Simulation summary

CsAgF2 (P4/mmm, no. 123) by PET-MAD-S 1.6 (machine-learned potential) -> elastic stiffness c44 5.40 GPa, VRH Poisson's ratio 0.411